{"formula": "tetragonal KHF2", "xc": "r2SCAN meta-GGA", "ρ [g/cm³]": 2.45, "energy relative to competing phases [meV atom⁻¹]": -53, "atomisation energy per atom [eV atom⁻¹]": 3.66, "lab value": "density 2.37 g/cm³"}